ruthenium at the coincidence-lattice interface of copper (111) with the oxygen-terminated (0001) face of α-phase Al2O3, most favorable segregation site, 1 solute per 0.72 nm², supercell with 13:4 surface cells, rotation angle 13.9°, in-plane strains in Al2O3 of -4.2% and -4.2%; r2SCAN (remark: an idealized interface, with no sites tried inside the Al2O3; the host has moments that may be an artifact); nearest O neighbor distance of the Ru solute: 1.95 Å; nearest Cu neighbor distance of the Ru solute: 2.41 Å; Bader charge on the Ru solute atom: 0.85 e; atomic magnetic moment of the Ru solute, Hirshfeld partitioning: 0.44 μB; volume of the Voronoi polyhedron around the Ru solute: 10.8 Å³